Calculated properties

CdI2-type NiO₂, +3% [0001] uniaxial strain, lateral dimensions fixed
functional: DD-r2SCANH
calculated E_gap: 2.50 eV

Sc2GeS4 (space group Fd-3m)
functional: LDA
calculated E_gap: 0.66 eV

AgCu₈In₃ (space group R3m)
functional: PBEsol
calculated E_gap: 0.00 eV

Cl₆Rb₂Re (space group Fm3̄m), constrained to the K₂ReCl₆ lattice
functional: PBEsol
calculated E_gap: 0.74 eV

NiSe₄Y₅ (space group I4/m), +1.6% biaxial strain parallel to (001)
functional: HISS
calculated E_gap: 0.00 eV

GaLi₂MnSe₄ (space group P2/m), ferromagnetic order
functional: HSE06
calculated E_gap: 0.00 eV

HfN₄Sc₃ (space group Cmmm), uniaxial [001] strain of -2%
functional: HSE06
calculated E_gap: 0.00 eV

MgLaPt2Al2 (space group P-3m1)
functional: HSE06
calculated E_gap: 0.00 eV

In₃Pd₁₂Sn (space group P4/mmm)
functional: r2SCAN
calculated E_gap: 0.00 eV

L12 Ni₃Pt (space group Pm3̄m)
functional: WC
calculated E_gap: 0.00 eV

Kr (space group Fm3̄m)
functional: GLLB-SC
calculated E_gap: 12.91 eV
observed: Kr (solid, Fm-3m): band gap 11.62 eV (4.2 K, exciton absorption series limit)

Nb₃Ni₈Ta (space group P3m1), -0.5% biaxial strain parallel to (101̄0)
functional: r2SCAN
calculated E_gap: 0.00 eV

Heusler AlMn₂V (space group Fm3̄m)
functional: r2SCAN+SOC
remark: doubtful
calculated E_gap: 0.00 eV

Ta₇W (space group Cmmm), uniaxial [100] strain of -1%
functional: r2SCAN
calculated E_gap: 0.00 eV

CrWZr₁₀ (space group P1̄), +1.6% biaxial strain parallel to (001)
functional: HISS
calculated E_gap: 0.00 eV

Br₂O₆Sr (space group C2/c)
functional: HSE06
calculated E_gap: 6.00 eV